Simulation summary

When the reactant complex of the gas-phase ligand exchange IrCp(CO)2 + Al(CH3)3 → Ir(CH3)(CO)2 + Al(CH3)2Cp (2S+1 = 1) is calculated with PW6B95-D3(BJ)//ωB97X-D3(BJ) (remark: not checked against measurements), the enthalpy relative to the separated reactants at 298 K is -63.5 kJ/mol. When C on O's site next to F on O's site in HfZrO4 [Pc] (polar orthorhombic phase, Hf and Zr in alternate (001) planes, charge -1, on the O site with 2 Hf at 2.12 to 2.24 Å and 2 Zr at 2.15 to 2.26 Å and the O site with 2 Zr at 2.03 to 2.16 Å and 1 Hf at 2.13 Å) is calculated with DFT (r2SCAN) (remark: such values missed their lab check, which had only other elements; the frozen core may make Hf's shifts 10 to 20% too large), the initial-state chemical shift of the hafnium 4f binding energy for one atom 1.8 Å from the centre of the defect, referenced to the perfect lattice is -0.56 eV and the initial-state chemical shift of the hafnium 4f binding energy for one atom 3.2 Å from the centre of the defect, referenced to the perfect lattice is -0.71 eV. We ran ωB97M-V//ωB97X-D3(BJ) on the gas-phase dissociation ZnCl(OEt)⁺ → ZnCl⁺ + OEt (remark: not checked against measurements; a structure keeps a stray imaginary mode) and found that its dissociation energy at 0 K is 2.84 eV. When F on O's site in a stack of amorphous HfO2 between TiN(111) electrodes with 5.2 more O per nm² (1.9 Å from the electrode's outer plane at interface 1, at a site bonded to 1 Hf + 3 Ti, 8.6×10¹³ per cm²) is calculated with LAK (remark: one site in one model; the defect moves or rebonds away from this site; unstable Bader basins), the number of electrons transferred from the defect to the electrode (Bader) is 0.12 and the QTAIM atomic charge of F is -0.84 e. When a complex of a substitutional Zn dopant and a substitutional Zn dopant in elemental silicon-I (charge 0, spin 1, about D3d symmetry, nucleus: Zn with 3 Si at 2.38 Å and 1 Zn at 2.80 Å, part of the defect, 2.38 Å from the atom with the most spin, mean of 2 alike) is calculated with hybrid DFT (HSE06) (remark: the ground state is unsure; probably depends on the cell's size), the ⁶⁷Zn electric quadrupole coupling e²qQ/h is 52.8 MHz, the quadrupolar asymmetry parameter ηQ is 0.00, the spin density integrated over the atom's Voronoi cell is 0.110 electrons, the PAW-sphere s spin population of the atom is -0.005 electrons, the spin-up minus spin-down p occupation in the atom's PAW sphere is 0.064 electrons and the d-projected spin magnetization within the atom's PAW sphere is 0.011 electrons. We ran PBEsol + Boltzmann transport with a constant relaxation time on La3Os [Pnma] (geometry optimized at the r²SCAN level, axis convention c < a < b) (remark: the same calculation in r2SCAN missed its lab check on Hall coefficients for a constant mean free path) and found that its ordinary low-field Hall coefficient RH for B ∥ a at 295 K (negative for electrons) is -4.64 ×10⁻¹⁰ m³/C, its ordinary low-field Hall coefficient RH for B ∥ b at 295 K (negative for electrons) is -5.82 ×10⁻¹⁰ m³/C, its RH (ordinary, B → 0, B ∥ c, T = 295 K, negative if electron-like) is -21.2 ×10⁻¹⁰ m³/C and its ordinary Hall coefficient R0 in the weak-field limit at 295 K, averaged over directions (negative for electron-like carriers) is -10.5 ×10⁻¹⁰ m³/C. When the aqueous conversion of [In(C4H4O6)(OH)(H2O)2] (distorted octahedral, singlet, ligand bound by 1 alcohol OH and 2 carboxyl O, protonated at alcohol O and coordinated alcohol O) to [In(C4H4O6)(OH)(H2O)3] (octahedral, singlet, ligand bound by 1 alcohol OH and 1 carboxyl O, protonated at alcohol O and coordinated alcohol O) (balanced by liquid water; ligand, in any protonation state: L-tartrate) is calculated with ωB97M-V/SMD//B3LYP-D4 with no outer waters (remark: not checked against measurements), the standard Gibbs energy difference (products − reactants) at 25 °C is 14.4 kJ/mol. When the reaction [C2H5O]* + Hf(NMe2)4 → NMe2* + [C2H5O]Hf(NMe2)3 (Hf(NMe2)4 = tetrakis(dimethylamido)hafnium) at a full inhibitor layer of ethanol (bound by EtOH + OH* → C2H5O* + H2O; 4.5 per nm²) on hydroxylated monoclinic ZrO2(-111) facet bearing 4.5 bridging OH groups per square nanometer (A = 1.33 nm² per cell) is calculated with rev-vdW-DF2//r2SCAN+rVV10 (remark: not checked against measurements; other bonds change too), the reaction energy from the separated reactants to the adsorbed products is 0.31 eV and the energy of the separated products relative to the separated reactants is 0.50 eV. We ran a mean-field microkinetic model on r2SCAN+rVV10//rev-vdW-DF2 (worse than guessing on published processes) on Mo growth on the Mo(110) surface by thermal ALD with HMoCp(CO)3/O3/H2 cycles (doses: 10 Pa for 2 s then 100 Pa for 10 s then 100 Pa for 10 s, with 5 s purges) (remark: this model missed its lab check; the model has no sink for the precursor's carbon, so any that stays limits growth; saturation is unsure, as dense layers rebuild the surface; no growth of Mo, with solid MoO2 favoured; that may be false, as this functional puts deposition too far uphill) and found that its net growth per cycle of molybdenum at a deposition temperature of 100 °C is 0.00 atoms/nm² and its net growth per cycle of molybdenum at a deposition temperature of 200 °C is 0.00 atoms/nm². We ran transition-state theory on r2SCAN+rVV10 on one He atom in borophosphosilicate glass (BPSG) with 3 B and 2 P atoms per 14 Si atoms (Si28B6P4O75 cell) (migration bottleneck in a single cell, within a ring of 4 Si, 1 B, 2 P and 7 O, nearest atom of the unperturbed glass 2.03 Å from the center, He–O the shortest contact at 2.33 Å) (remark: not checked against measurements; the glass is a bond-switching model; uncertain by an order of magnitude or more; a real film may be far more permeable) and found that its log10 permeability coefficient (mol m⁻¹ s⁻¹ Pa⁻¹) for that cell at 25 °C, dilute gas is -19.5, its log10 permeability coefficient (mol m⁻¹ s⁻¹ Pa⁻¹) for that cell at 200 °C, dilute gas is -17.2, its log10 permeability coefficient (mol m⁻¹ s⁻¹ Pa⁻¹) for that cell at 400 °C, dilute gas is -16.0 and its log10 permeability coefficient (mol m⁻¹ s⁻¹ Pa⁻¹) for that cell at 900 °C, dilute gas is -14.8. We ran transition-state theory on ωB97M(2)//PBE0-D3(BJ) with Lindemann falloff on the gas-phase reaction BHF2 → BF + HF (remark: the same calculation in ωB97M-V missed its lab check on main-group rates) and found that its log10(k/s⁻¹) at 300 °C and 100 Pa N2 is -26.8. When MgCp2 adsorbed on bare anatase TiO2(101) (coverage 0.86 per nm², intact) is calculated with ωB97M-V//r2SCAN+rVV10 (remark: not checked against measurements; partly dissociated, with a bond stretched by over 18%), the E_slab+ads − E_slab − E_ads,free is -1.29 eV. We ran optB88-vdW//rev-vdW-DF2 on Hf(NH2)I2* → Hf(NH2)I* + I* on Hf/N-terminated HfN(100) (remark: this method puts whole depositions too far uphill; the program warned about an electronic state) and found that its reaction energy with each species adsorbed separately is -0.09 eV. We ran hybrid DFT (HSE06) on an O vacancy with added F near the interface of amorphous Al2O3 on amorphous InGaZnO4 (5.1 Å into the amorphous Al2O3 from interface 2) (remark: one site in one model; includes a wider rearrangement of the stack; a lower structure may be missing; not checked against measurements) and found that its passivation reaction energy referenced to F2 molecules, with the Fermi level at mid-gap of amorphous InGaZnO4 (negative = exothermic) is -2.32 eV and its passivation energy relative to HF less 1/2 H2, EF at midgap of amorphous InGaZnO4 (negative if exothermic) is 0.58 eV. We ran rev-vdW-DF2 on nitrogen-for-selenium substitution paired with a neighbouring selenium vacancy within the same selenium sublayer of free-standing 1L 2H-WSe2 (remark: not checked against measurements) and found that its formation enthalpy of the neutral defect with respect to N2(g) and Se(s) is 3.67 eV. When O trapped at a vacancy of N in TaN [P-6m2] (O next to 6 Ta and 8 N, including the vacancy's formation, O taken from H2O with release of H2, removed N referred to the pure element) is calculated with r2SCAN+rVV10 on rescaled r2SCAN geometries (remark: not checked against measurements), the E_sol (no ZPE) is 1.81 eV and the solution energy including r2SCAN zero-point energy is 1.59 eV.